r²SCAN predicts that the Σ5 (310)[001] symmetric tilt coincidence-site-lattice boundary in CsCl-type NiAl with Ti occupying the Ni site (Ni-site substitution at the site of greatest compression, GB area per solute 0.78 nm²) (remark: not checked against measurements) has an E_seg vs. substitutional solute in bulk NiAl (E_seg < 0: segregation favored) of -0.29 eV.